Calculated properties

rev-vdW-DF2//r2SCAN+rVV10 gives a neutral Te atom on Ge's site in Cl-covered Ge(001)-2×1 (1.28 nm² cell) (remark: r2SCAN+rVV10 missed its lab check; includes a rearrangement of the surface) a third-layer segregation energy under a dimer row, referenced to the ninth layer, negative if favourable of -0.95 eV.